{"compound": "Cd1 Hg1 Se3 Zn1", "space_group": "P3m1", "method": "HSE06", "calculated band gap [eV]": 0.97}
{"compound": "ordered W0.25Mo0.75SSe", "space_group": "P3m1", "method": "r2SCAN+rVV10", "harmonic average of the effective mass of holes over crystal directions [m_e]": 0.943}
{"compound": "fluorite TiO2", "space_group": "Fm-3m", "method": "HSE06", "calculated direct band gap [eV]": 3.367, "lab value": "TiO2 (anatase, I41/amd): smallest direct gap 3.5 eV"}
{"compound": "Al2 As1 In1 P2", "space_group": "P3m1", "system": "+3.38% shear strain between [1-100] and [11-20]", "method": "LAK", "harmonic average of the effective mass of holes over crystal directions [m_e]": 0.299, "strain energy [meV per atom]": 4.033, "shear stress τ [GPa]": 1.629}